First-principles data

Q: What does SCC-DFTB+LJ (tight binding) give for C22H12S4 (P-1)?
A: The theoretical bandgap is 1.75 eV.

Task: estimate the HSE06+D3 result for Au2CaGeS2Se2 (C2) (-2.4% biaxial strain in the (100) plane).
Answer: volume 24.7 Å^3/atom